Compound  Symmetry  Method  Result
ZrCaN2  R-3m  r2SCAN  bulk modulus 176 GPa
TaLaBa2Se6  R-3  PBEsol  lowest optical phonon at the zone centre (negative if imaginary) 25.41 cm⁻¹